Computed values

1. diamond cubic Si (Fd-3m), Sn on Si's site next to interstitial Ni, charge +1, spin 1/2, about Cs symmetry, nucleus: Si with 4 Si at 2.34 to 2.47 Å and 1 Ni at 2.37 Å, 2.37 Å from the atom with the most spin, mean of 2 alike: HSE06 (remark: sensitive to the k-mesh; the isotropic part lacks core polarization) eigenvalue of A(²⁹Si) closest to zero 2.04 MHz, median-magnitude eigenvalue of A(²⁹Si) 9.82 MHz, ²⁹Si HF tensor principal value A_ii (largest in magnitude) 12.8 MHz